the gas-phase reaction SiCl3(CH2CH2CH3) + cyclo[NHSiH2NHSiH2] → SiCl2(CH2CH2CH3)(NHSiH2NHSiH2Cl), second reactant: a molecular model of a silazane ring of two Si; surface modeled: silicon nitride by ωB97M-V//ωB97X-D3(BJ) (remark: not checked against measurements; a structure keeps a stray imaginary mode; part of the path wasn't followed, so the barrier may be higher) -> enthalpy of activation at 298 K (singlet pathway, from separated reactants) 26.6 kJ/mol
the gas-phase reaction MoO2HI → MoO2 + HI by ωB97M(2)//PBE0-D3(BJ) (remark: not checked against measurements; the saddle lies below the separated products; the products need a change of spin) -> ΔH^‡(298 K), single step 269.6 kJ/mol
gas-phase reaction Ge(OiPr)4 + H2O → Ge(OH)(OiPr)3 + iPrOH by ωB97M(2)//PBE0-D3(BJ) (remark: not checked against measurements; the barrier from the reactants' complex may be much higher) -> H$_{TS}$ − ΣH(separated reactants) at 298 K, one step 57.6 kJ/mol
gas-phase reaction YCp3 + NH3 → YCp2(NH2) + CpH by CCSD(T)//PBE0-D3(BJ) (remark: not checked against measurements; the saddle lies below the separated products; the barrier from the reactants' complex may be much higher) -> H$_{TS}$ − ΣH(separated reactants) at 298 K, one step 66.8 kJ/mol
reaction Al(CH$_{3}$)$_{2}$Cl(g) + Si$_{2}$H$_{6}$(g) → Al(SiH$_{3}$)(CH$_{3}$)Cl(g) + SiH$_{3}$CH$_{3}$(g) by ωB97M-V//ωB97X-D3(BJ) (remark: not checked against measurements) -> enthalpy of activation at 298 K (singlet pathway, from separated reactants) 138.7 kJ/mol
gas-phase reaction TeHF → Te + HF by PBE0-D3(BJ) (remark: not checked against measurements; the products need a change of spin) -> ΔH^‡(298 K), single step 178.1 kJ/mol, single-step entropy of the transition state relative to the reactants at 298 K and 1 bar 0 J/(mol K)
homogeneous gas-phase protolytic reaction between In(CH$_{3}$)$_{3}$ and HCl producing In(CH$_{3}$)$_{2}$Cl and CH$_{4}$ by PW6B95-D3(BJ)//ωB97X-D3(BJ) (remark: the same calculation in ωB97M-V missed its lab check on activation energies) -> enthalpy of activation at 298 K (singlet pathway, from separated reactants) 7.4 kJ/mol
gas-phase reaction AlHMe2 → AlMe + CH4 by ωB97M-V//PBE0-D3(BJ) (remark: not checked against measurements) -> ΔH^‡(298 K), single step 313.4 kJ/mol, one-step activation free energy at 298 K and 1 bar 314 kJ/mol, one-step activation free energy at 500 K and 1 bar 313 kJ/mol, one-step activation free energy at 700 K and 1 bar 312 kJ/mol
gas-phase reaction AlH(CH3)F → Al(CH2)F + H2 by CCSD(T)//PBE0-D3(BJ) (remark: the same calculation in ωB97M-V missed its lab check on main-group barriers) -> ΔH‡_298 (single step) 308.7 kJ/mol
gas-phase reaction Co(EtCp)2 → Co + [CH3][CH2][C]1[CH][CH][CH]([CH]2[CH][CH][CH][C]2[CH2][CH3])[CH]1 by RPBE//PBE0-D3(BJ) (remark: the same calculation in ωB97M-V missed its lab check on main-group barriers; the saddle lies below the separated products; a ground state's spin is unsure; a bond opens before this saddle, over an unknown barrier; the products need a change of spin) -> ΔH‡_298 (single step) 252.0 kJ/mol
gas-phase formation of NbClF$_{4}$ and SiCl$_{3}$F from NbF$_{5}$ and SiCl$_{4}$ via ligand exchange by PBE0-D3(BJ)//ωB97X-D3(BJ) (remark: not checked against measurements) -> enthalpy of activation at 298 K (singlet pathway, from separated reactants) 63.7 kJ/mol
gas-phase reaction MoO2Br2 + SiH3OH → MoO2(OSiH3)Br + HBr, second reactant: a molecular model of a lone silanol, in its smallest model; surface modeled: silica by r²SCAN-D4//ωB97X-D3(BJ) (remark: not checked against measurements) -> enthalpy of activation at 298 K (singlet pathway, from separated reactants) 27.9 kJ/mol